Al on Hf's site in a stack of amorphous HfO2 and amorphous SiO2 between TiN(001) electrodes with 1.7 more O per nm² (9.3 Å from the electrode's outer plane at interface 1 (with the amorphous HfO2) and 2.9 Å from the boundary between the oxides, in the amorphous HfO2, at a site bonded to 7 O, 8.6×10¹³ per cm²) was studied in LAK (remark: one site in one model; the charge is unsure), where its charge state of the defect when the electrode sets the Fermi level equals -1 e.